Simulation summary

Ga2Al3InP4As2 (space group Cm) / DFT-PBE (remark: doubtful: it includes the strain energy of another functional's geometry) / E_mix (ref. GaAl2P2As and GaIn2P2As, both Cm) 4.536 meV/atom